Simulation summary

According to DFT (LDA), BiAsSe (C2/m, no. 12) (at 1 GPa) has an average volume per atom of 25.8 Å³ per atom.
At the DFT-PBEsol level, PdSi2 (I4/mcm, no. 140) (on the lattice of CoSi2) shows a calculated band gap of 0.00 eV.
At the DFT-r2SCAN level, Ga3AlP2Sb2 (R3m) (+2.4% uniaxial strain along [11-20]) shows a wavenumber of the lowest-lying optical phonon at the Brillouin zone centre (negative if imaginary) of 42.90 1/cm.
According to HISS, Cu2ZnBr4 (P-42m, no. 111) has a calculated band gap of 3.46 eV.
At the r²SCAN+D3(BJ) level, Rb2PdF2IBr (Pm, no. 6) (remark: doubtful) shows a mean electronic dielectric constant ε_∞ of 3.429 and an orientationally averaged refractive index in the long-wavelength limit of 1.852.
At the DFT-r2SCAN level, CaAgAl4Ge2 (R-3m, no. 166) shows an average volume per atom of 20.4 Å³ per atom.
At the vdW-DF3-opt2 level, GeP2 (Pa-3, no. 205) (at 16 GPa) shows a DOS within ~0.4 eV of E_F of 0.189 states/eV per atom.
At the DFT-HSE06 level, Pb6SSe5 (C2/m) (+1% biaxial strain in the (100) plane) shows an a-axis lattice constant of 7.459 Å, a b-axis lattice constant of 13.15 Å, a cell parameter along the c axis of 7.594 Å, a D_calc of 7.914 g cm⁻³, an average nearest-neighbor distance of 3.046 Å and a minimum first-shell coordination distance d_min of Se of 3.070 Å.